Computed values

## MgCdGe2P4 (I-4, No. 82)
HSE06+D3(BJ) results
remark: doubtful: it includes the strain energy of another functional's geometry
enthalpy of mixing ΔH_mix from the I-42d end members CdGeP2 and MgGeP2: -2.731 meV/atom